amorphous SiO2 with 4.1 OH per nm², reaction O-H* + Ru(dmbd)(CO)3 → O-Ru(CO)3(dmbd·H)* (Ru(dmbd)(CO)3 = tricarbonyl(2,3-dimethylbutadiene)ruthenium) at a full inhibitor layer of acetic acid (bound by AcOH + OH* → C2H3O2* + H2O; 3.4 per nm²), less one molecule per cell,, 1.45 nm² cell by HSE06-D3(BJ)//r2SCAN+rVV10 (remark: not checked against measurements; one patch of a glass that a learned potential made; the slab has a lower form) -> ΔETS (vs. separated reactants) 0.67 eV, surface reaction barrier starting from the adsorbed state 1.43 eV, reaction energy to the adsorbed products, relative to the separated reactants -0.33 eV